Simulation summary

Formula & System & Method & Remark & Intensity-weighted band centre (harmonic) [cm-1] \\
\hline
α-cristobalite SiO$_2$(101) surface with 4.9 single silanol groups per nm² & band of the O-H stretch of OH bonded to Sn (3 modes per cell) at the reacting site before the step Sn-O-H* + HfCl4 → Sn-O-HfCl3* + HCl (earlier: SnCl4 binds at O-H and loses Cl as HCl, then H2O replaces the grafted group's Cl with OH, releasing HCl (three times)), 1.6 nm² cell & rev-vdW-DF2 & such values missed their lab check in r2SCAN+rVV10 & 3652 \\